Calculated properties

Crystal; System; Method; Remark; Result
beta-gallium sesquioxide; Bi replacing Ga, Ga site in a shell of 6 O, mean radius 2.00 Å, charge states +1 and 0 with net moments of 1 μB and 0 μB respectively; HSE06; such energies were too low in their lab check; "vertical transition energy for radiative electron capture, initial charge state +1 1.11 eV; vertical photoionization energy for electron emission from charge state 0 3.07 eV"
rhombohedral perovskite lanthanum aluminium oxide; Cu replacing Al, spin magnetic moments of 0 and 1 μB in charge states +2 and +1, respectively; r2SCAN; "the spin is unsure; one charge would lose its carrier to a band; the carrier changes its orbital on the way; such barriers missed their lab check, and real ones can be far lower"; "height of the crossing point above the initial-state minimum in the configuration coordinate diagram, hole capture at q = +1 0.15 eV; Marcus hole-capture barrier, q = +1 0.15 eV"